First-principles data

At the r²SCAN level, Y2MnCo2Si5 (C2/c) shows a largest atomic magnetic moment of 2.11 μB, a magnetisation μ0M of 0.14 T and a magnitude of the spin polarization at the Fermi level of 0.00 %.
At the r²SCAN level, CrNiC (R-3m) shows a largest atomic magnetic moment of 1.23 μB, a magnetisation μ0M of 0.00 T, a magnitude of the spin polarization at the Fermi level of 0.00 % and an energy by which FM order is favored over the best competing order of -12 meV per magnetic atom.
At the HSE06 level, AlMo2(BO3)3 (P-3c1) shows a volume of 9 Å³/atom.
According to r²SCAN, Li2GeIrO6 (P2221) has a density of 6.33 g/cc, a ΔE vs. competing phases of 42 meV/atom and an energy of cohesion of 4.65 eV atom⁻¹.
At the r²SCAN level, full-Heusler HfFe2Si shows a formation energy from the elements of -0.3 eV atom⁻¹.
At the r²SCAN+DMFT at 600 K, paramagnetic level, RhBaO3 (Pnma) (double counting: following, bands: r2scan, kelvin: 600) shows a paramagnetic DMFT band gap of 0.0 eV, a DMFT mass renormalization of 1.20, a DMFT Sommerfeld coefficient per mole of formula units of 10.5 mJ/(mol K²), a max. long-lived local moment mz (DMFT, PM phase) of 0.23 μB and a largest DMFT instantaneous local moment m_inst along the spin quantisation axis of 1.35 μB.
According to r²SCAN, Ga3Cr6CN2 (P63/mcm) has a largest atomic magnetic moment of 2.34 μB, a magnetisation μ0M of 0.00 T, a magnitude of the spin polarization at the Fermi level of 0.00 % and an energy by which FM order is favored over the best competing order of -149.3 meV per magnetic atom.
At the r²SCAN+rVV10 level, Cr2Sn2S5 (Pbcm) shows a formation energy from the elements of -0.8 eV atom⁻¹.
At the derived from r²SCAN and from AFQMC on cohesion (with the RPA's size correction) level, orthorhombic BeSiN2 (Pna21) shows a cohesive energy density from auxiliary-field quantum Monte Carlo of 0.710 eV/Å³.
According to r²SCAN+rVV10, SnLiAs (R-3m) has a density of 5.06 g/cc, a ΔE vs. competing phases of -1 meV/atom, an energy of cohesion of 3.14 eV atom⁻¹ and a DOS at EF of 0.04 per eV per atom.
According to r²SCAN, ScLiP (P-62m) has a density of 2.88 g/cc, a ΔE vs. competing phases of 51 meV/atom, an energy of cohesion of 4.09 eV atom⁻¹ and a DOS at EF of 0.37 per eV per atom.
At the r²SCAN level, Bi3RhZrIr3O14 (C2) (remark: the magnetic order is undecided) shows a net spin moment of 0.0 Bohr magnetons per atom.
At the r²SCAN level, MnAs2 (Pnnm) shows a bulk modulus B0 of 72 GPa.
According to r²SCAN+rVV10, Zn2CuCoMgAs3 (C2/m) has a density of 6.34 g/cc, a ΔE vs. competing phases of 73 meV/atom, an energy of cohesion of 3.21 eV atom⁻¹ and a DOS at EF of 0.24 per eV per atom.
At the HSE06+D3 level, C12H8N4S2 (P21/c) shows a theoretical band gap of 1.3 eV.
At the r²SCAN level, Mn2Ba2O5 (C2) shows a shear modulus G of 64 GPa and a Young's modulus of 160 GPa.
According to r²SCAN, RuScAg2O5 (P-1) has a largest atomic magnetic moment of 1.41 μB, a magnetisation μ0M of 0.00 T and an energy by which FM order is favored over the best competing order of -58 meV per magnetic atom.
At the r²SCAN+DMFT on the frontier bands at 760 K with U = 3.8 eV and J = 0.53 eV level, NaTiSe2 (R-3m) (u: 3.8, j: 0.53, bands: r2scan, kelvin: 760) shows an instantaneous local magnetic moment along one axis from DMFT on the frontier bands of 1 μB.
At the G₀W₀@HSE06 level, Mo6SrSe6 (P-1) shows a lowest direct QP gap from one-shot GW starting from HSE06 of 0.36 eV and a G0W0 offset of the lowest direct gap above the band gap (HSE06 starting point) of 0.06 eV.
According to r²SCAN+U, Fe2SrO5 (C2/m) has a density of 4.74 g/cc, a ΔE vs. competing phases of 54 meV/atom and a DOS at EF of 0.20 per eV per atom.
At the r²SCAN level, Ga3Co4Cr4 (I4/mmm) shows a formation energy from the elements of 0.0 eV atom⁻¹.
At the r²SCAN+rVV10 level, the AlCr2 (01-12) surface (P-3m1) shows an electron work function of 4.2 eV.
At the r²SCAN level, RhSF (P63mc) shows a formation energy from the elements of -1.2 eV atom⁻¹.
At the HSE06 level, AlSc3C2OF2 (P63mc) shows a theoretical min. direct gap of 1.22 eV.